{"formula": "U2N2Te", "sg": "No. 139", "case": "oxygen replacing nitrogen, 1-in-10 replacement", "xc": "SOGGA", "remark": "doubtful: it includes the strain energy of another functional's geometry", "substitution energy E_sub [eV]": -2.06}
{"formula": "CaYSeS", "sg": "No. 160", "xc": "GGA-PBEsol", "atomic volume [Å³/atom]": 22.4}
{"formula": "tetragonal SrHfO3", "sg": "I4/mcm", "case": "Sc substituting for Sr, 1 in 6", "xc": "r²SCAN", "remark": "doubtful: the cell's symmetry or starting geometry may have kept it from a lower structure", "average distance from the dopant site to its 8 nearest neighbors [Å]": 2.620}
{"formula": "Sr3Zn3Ga", "sg": "No. 2", "case": "mercury replacing zinc (next to 2 Zn), 1-in-12 replacement", "xc": "r²SCAN", "lattice parameter a [Å]": 4.649, "lattice constant b [Å]": 6.106, "unit-cell parameter c [Å]": 15.13, "average distance from the dopant site to its 2 nearest neighbors [Å]": 2.818, "relative change in volume per atom [%]": 0.742}
{"formula": "Sc2IrCo", "sg": "Fm-3m", "case": "neutral Co vacancy, 32-atom cell, from the pure elements", "xc": "r2SCAN+rVV10", "formation energy E_f [eV]": 0.90}
{"formula": "diiron silicide (Fe2Si)", "sg": "No. 164", "xc": "PBEsol+DMFT", "largest long-lived d-shell local moment in the paramagnetic state [μB]": 2.298, "largest instantaneous d-shell magnetic moment [μB]": 2.572}
{"formula": "Cd3ZnTe4", "sg": "No. 121", "xc": "optB88-vdW", "remark": "doubtful: it includes the strain energy of another functional's geometry", "formation energy [eV/atom]": -0.40}
{"formula": "Bi5SbS2Te7", "sg": "Cm", "case": "sheet, 2 layers", "xc": "r2SCAN+D3(BJ)", "hole eff. mass (directional harmonic avg.) [m₀]": 1.225}
{"formula": "Ba5Ga2Sb", "sg": "No. 69", "case": "neutral antimony monovacancy, 32-atom host supercell, chemical potentials taken from the elemental phases", "xc": "GGA-PBEsol", "formation energy E_f [eV]": 3.12}
{"formula": "Cr2WMoC4", "sg": "No. 25", "case": "manganese replacing chromium (site 2 of 2), 1-in-8 replacement", "xc": "HSE", "remark": "doubtful: it includes the strain energy of another functional's geometry", "substitution energy E_sub [eV]": 1.10}
{"formula": "Zr2Ga", "sg": "No. 194", "xc": "r2SCAN+D3(BJ)", "density of states within about 0.2 eV of the Fermi energy [states/eV per atom]": 0.862}
{"formula": "Ag2Cd4Tl2S7Cl", "sg": "No. 8", "case": "near configuration", "xc": "MACE-MPA-0 (machine-learned potential)", "energy of the pair relative to the two isolated defects [eV]": -0.369}
{"formula": "Ga5PAs2Sb2", "sg": "No. 119", "case": "(1 0 0)-oriented surface, film thickness 8.2 Å", "xc": "HSE", "calculated band gap [eV]": 1.17}
{"formula": "Mn2Fe2PtNi", "sg": "No. 38", "xc": "HSE12s", "calculated band gap [eV]": 0.00}
{"formula": "Ni2InGa2", "sg": "No. 164", "case": "(10-10)-oriented surface, film thickness 11.0 Å", "xc": "mBEEF", "electron work function [eV]": 4.80}
{"formula": "MnPt3", "sg": "No. 194", "case": "(0001)-oriented surface, film thickness 9.0 Å", "xc": "TM", "electron work function [eV]": 5.27}
{"formula": "InGa2Sb3", "sg": "C2221", "case": "(110) surface, 12.0 Å film", "xc": "GGA-PBEsol", "electron work function [eV]": 4.24}
{"formula": "CuP4", "sg": "No. 14", "xc": "r2SCAN+D3(BJ)-ATM", "formation energy [eV/atom]": -0.06}
{"formula": "Ba4SnP", "sg": "No. 123", "case": "(1 0 1)-oriented surface, film thickness 13.7 Å", "xc": "HISS+SOC", "density of states within about 0.2 eV of the Fermi energy [states/eV per atom]": 0.530}
{"formula": "In4Al2P2SbAs3", "sg": "No. 6", "xc": "GGA-PBEsol", "optical reflectivity at a wavelength of 589 nm [%]": 39.68, "refractive index at 589 nm": 4.192, "optical constant k at λ = 589 nm": 0.917, "refractive index at 193 nm": 0.971, "optical constant k at λ = 193 nm": 2.370}
{"formula": "As2Te2S", "sg": "No. 12", "xc": "rev-vdW-DF2", "atomic volume [Å³/atom]": 25.9}
{"formula": "stannite Cu2HgSiTe4", "case": "indium replacing silicon, 1-in-5 replacement", "xc": "r²SCAN", "remark": "doubtful", "substitution energy E_sub [eV]": -0.77}
{"formula": "Ti5Hf2C2N5", "sg": "No. 2", "case": "sulfur replacing nitrogen (next to 6 Ti), 1-in-10 replacement", "xc": "r2SCAN-L", "density of states within about 0.4 eV of the Fermi energy [states/eV per atom]": 0.355}
{"formula": "FrCoF3", "sg": "No. 194", "case": "iron replacing cobalt, 1-in-6 replacement", "xc": "GGA-PBEsol", "density of states within about 0.4 eV of the Fermi energy [states/eV per atom]": 0.613, "spin polarisation near the Fermi level [%]": -100, "total magnetic moment per cell [μB]": 19, "maximum spin magnetic moment on a single atom [μB]": 3.717}
{"formula": "MgLa2N2", "sg": "No. 139", "case": "(1 0 0)-oriented surface, film thickness 9.3 Å", "xc": "MS0", "electron work function [eV]": 2.47}
{"formula": "Cs2TiF6", "sg": "Fm-3m", "case": "(110) surface, 12.7 Å film", "xc": "HSE", "ionisation energy [eV]": 9.65}
{"formula": "Ti3Ni2", "sg": "P4/mmm", "case": "(110) surface, 4.2 Å film", "xc": "GGA-PBEsol", "electron work function [eV]": 4.00}
{"formula": "MnFeCoNi", "sg": "No. 119", "xc": "r²SCAN", "net magnetic moment μ [Bohr magnetons per atom]": 2.07, "lab value": "MnFeCoNi (fcc, Fm-3m): saturation moment per atom = 0.19 μB (as-cast, not at 0 K)"}
{"formula": "Au4Cu2Zn3", "case": "(001)-oriented film, roughly 12 angstroms thick, using the ordered phase's crystallographic axes, outermost gold atoms replaced by silver", "xc": "GGA-PBEsol", "density of states within about 0.2 eV of the Fermi energy [states/eV per atom]": 0.282}
{"formula": "SrSnS2F", "sg": "P4/nmm", "case": "(100) surface, 5.8 Å film", "xc": "HSE", "density of states within about 0.2 eV of the Fermi energy [states/eV per atom]": 0.206}
{"formula": "calcium fluoride hydride (CaHF)", "sg": "No. 26", "xc": "GGA-PBEsol", "mixing energy relative to CaF2 and CaH2 in the Pnma structure [meV per atom]": 26.98}
{"formula": "Pd4Cu5", "sg": "No. 139", "case": "(1 1 0)-oriented surface, film thickness 22.6 Å", "xc": "HSE", "calculated band gap [eV]": 0.00}